According to RPBE ΔSCF on r2SCAN+rVV10 geometries, a surface Mo atom (bonded to H and 10 Mo; level with the adsorbate-free surface's top heavy atom; one of 2 alike) beside reacted SiH3Cl (split into SiH2 (on Mo), H (on Mo) and Cl (on Mo)) on uncovered (110) face of molybdenum (adsorbed at an areal density of 0.89/nm²) (remark: its lab check passed, but had no case like this; other products may be lower) has a Mo 3d5/2 core-level binding energy (CLBE, Fermi-level reference, aligned to one measured peak) of 227.73 eV and a Mo 3d5/2 chemical shift referenced to the substrate's own Mo 3d5/2 line of -0.16 eV.